Calculated properties

With r2SCAN+rVV10, we obtain for the reaction [C5H13O2Si]* + Mo(cht)(CO)3 → [C5H13O2Si]Mo(cht)(CO)2* + CO (Mo(cht)(CO)3 = tricarbonyl(cycloheptatriene)molybdenum) at a full inhibitor layer of trimethoxy(propyl)silane (bound by Si(nPr)(OMe)3 + H* → SiC5H13O2* + CH4O; 2.8 per nm²) on amorphous SiO2 with 4.1 OH per nm² (1.45 nm² cell) (remark: an unconfirmed saddle; one patch of a glass that a learned potential made; the slab has a lower form) a reacting Mo-O distance at the transition state of 2.51 Å and a reacting Mo-C distance at the transition state of 2.81 Å.
Calculations on Lu2Cu2In (P4/mbm) (at the r2SCAN equilibrium geometry) with r2SCAN + Boltzmann transport with a constant mean free path (remark: not checked against measurements) yield a transverse orbital magnetoresistance Δρ/ρ (averaged over three axes, with field times mean free path at 100 T nm) of 3.2 %, a transverse orbital magnetoresistance Δρ/ρ (averaged over three axes, with field times mean free path at 1000 T nm) of 47 %, a longitudinal orbital magnetoresistance Δρ/ρ (averaged over three axes, with field times mean free path at 100 T nm) of 1.2 % and a longitudinal orbital magnetoresistance Δρ/ρ (averaged over three axes, with field times mean free path at 1000 T nm) of 17 %.
Calculations on a Si dangling bond (backed by two N and one O) with added Br near the interface of SiO2 on Si3N4 (0.7 angstroms inside the Si3N4 (amorphous) from interface 2) with HISS (remark: one site in one model; the site was built around H, so may be tight; a lower structure may be missing; not checked against measurements) yield a binding energy (positive if bound) relative to a free Br atom (charge 0 before and after) of 3.21 eV, a binding energy (positive if bound) relative to a free Br atom (Fermi level at mid-gap of amorphous Si3N4) of 3.21 eV and a binding energy (positive if bound) relative to a free Br atom (Fermi level at the CBM of amorphous Si3N4) of 0.97 eV.
With RPBE//r2SCAN+rVV10, we obtain for the reaction Si2H6(g) → Si2H5* + H* (dissociative adsorption) at the two atoms of one dimer (bare Ge and bare Ge) on clean Ge(001)-2×1 with +1.5% in-plane biaxial strain (surface cell area 2.64 nm²) (remark: r2SCAN+rVV10 missed its lab check on barriers) an activation barrier (from the adsorbed state) of 0.30 eV, a transition-state energy (relative to the separated reactants) of 0.67 eV, a reverse barrier of 1.46 eV and an overall barrier (largest rise from any state to a later one) of 0.67 eV.
Calculations on pseudomorphic Ni on Au(111) with rev-vdW-DF2 (remark: the same calculation in r2SCAN+rVV10 missed its lab check on wetting; the program warned about an electronic state) yield a binding energy per atom of the first monolayer against free atoms (positive if bound) of 3.86 eV.
With r2SCAN+rVV10, we obtain for the reaction MoO2Cl2 → MoO2Cl* + Cl* at a full inhibitor layer of 3-hexyne (bound by hexyne → C6H9* + ½ H2; 3.0 per nm²) on Pt(111) (clean surface) (1.67 nm² surface unit cell) (remark: not checked against measurements; an unconfirmed saddle) a transition-state energy (relative to the separated reactants) of 1.36 eV, an activation barrier (from the adsorbed state) of 2.09 eV and a shift of the transition-state energy by the inhibitor (inhibited less uninhibited surface, each at its best site) of 2.96 eV.
Calculations on an O atom (neighbours In at 2.07 Å (which has 6 O), In at 2.07 Å (4 O), In at 2.17 Å (6 O); 3.09 Å from the defect) at an O vacancy (charge +1; the missing O was bonded to 1 In, 1 Ga and 2 Zn; nearest metals Ga at 1.9 Å, In at 2.2 Å, Zn at 2.4 Å, Zn at 2.6 Å and Ga at 3.4 Å) in non-crystalline InGaZnO4 formed by cooling at 270 kelvin per picosecond with LAK on r2SCAN geometries (remark: not checked against measurements; a learned potential made the glass; this form is never the stable one in HSE06) yield an isotropic ¹⁷O hyperfine coupling of -38.3 MHz, a principal ¹⁷O hyperfine value (smallest in size) of -29.1 MHz, a principal ¹⁷O hyperfine value (middle in size) of -29.7 MHz and a principal ¹⁷O hyperfine value (largest in size) of -55.9 MHz.
Calculations on gaseous SbOF (name: fluorooxoantimony) with ωB97M-V//ωB97X-D3(BJ) yield a O 2p share of the orbital emptied by vertical ionization of 83 %, a F 2p share of the orbital emptied by vertical ionization of 5 %, a Sb 5p share of the orbital emptied by vertical ionization of 5 %, a Sb 5s share of the orbital emptied by vertical ionization of 4 % and a root-mean-square radius of the orbital emptied by vertical ionization of 1.3 Å.
Calculations on the dissociation of Ge(SiH3)4⁺ into Ge(SiH3)3 and SiH3⁺ in the gas phase with ωB97M-V//ωB97X-D3(BJ) (remark: not checked against measurements) yield a dissociation energy at 0 K of 2.33 eV.
With HSE06-D3(BJ)//r2SCAN+rVV10, we obtain for the reaction SiH2Cl2(g) → SiH2Cl* + Cl* (dissociative adsorption; the two halves go to the two atoms of one dimer) at whichever two nearby dimer atoms give the lowest path (bare Si and bare Si) on clean Si(001)-2×1 with +1.5% in-plane biaxial strain (surface cell area 2.44 nm²) (remark: not checked against measurements) an adsorption energy before reaction (negative if bound) of -0.54 eV and a reaction energy (from the separated reactants to the product) of -2.55 eV.
With hybrid DFT (HSE06), we obtain for Ti on an outer site of S in free-standing monolayer TiS3 a highest stable charge of 1 e and a lowest stable charge of 0.00 e.
Calculations on the gas-phase reaction CoCp(C2Me2)(CO) → CoCp(CO) + butyne (C2Me2: 2-butyne, butyne: 2-butyne) with ωB97M-V//PBE0-D3(BJ) (remark: this method missed its lab check; unsure, as CCSD(T) disagrees) yield a bond dissociation enthalpy at 298 K of 72.4 kJ/mol, a Gibbs energy of reaction at 298 K and 1 bar of 16 kJ/mol, a Gibbs energy of reaction at 500 K and 1 bar of -22 kJ/mol and a Gibbs energy of reaction at 700 K and 1 bar of -60 kJ/mol.
With r2SCAN+rVV10//rev-vdW-DF2, we obtain for the reaction Al(C2H5)2(Cp)* → Al(C2H5)(Cp)* + C2H5* on Al-terminated γ-TiAl(110) (remark: this method puts whole depositions too far uphill; the slab's lower magnetic state isn't used) a reaction energy (each species adsorbed separately) of -0.18 eV.
With DFT (LDA), we obtain for cubic zinc-blende AlN with 8.33% of the cations substituted by In (zero pressure, one Al44In4N48 SQS) (remark: not checked against measurements) an energy relative to the wurtzite phase of 44.7 meV per formula unit.
With HISS, we obtain for Os incorporated on the Zr sublattice in monoclinic ZrO2 (P2_1/c) (net magnetization 3 μB (q = +1), 2 μB (q = 0)) (remark: such values missed their lab check) an emission width at 0 K (electron capture at charge +1) of 0.56 eV.
Calculations on the As(NCO)2⁺ + NCO + 2e⁻ channel in electron ionization of gas-phase As(NCO)3 with ωB97M-V//ωB97X-D3(BJ) (remark: not checked against measurements) yield a thermochemical threshold energy at 0 K of 11.28 eV.